{"formula": "LaSc(BO3)2(112)", "sg": "#2", "case": "against: SiC", "xc": "band alignment (HSE06, as a correction to r2SCAN)", "remark": "about 1.1 eV less on a face of like energy", "HSE06 conduction band offset relative to cubic SiC [eV]": 3.31}